First-principles data

According to r2SCAN meta-GGA, Al impurity at the Σ9 (114)[1-10] symmetric tilt grain boundary in face-centered cubic Rh (solute on the Rh site 1.7 Å away from the interface plane, boundary area of 1.23 nm² per solute atom) (remark: this method missed its lab check) has a solute segregation energy, referenced to a substitutional site in bulk Rh (negative values favour segregation) of -0.14 eV.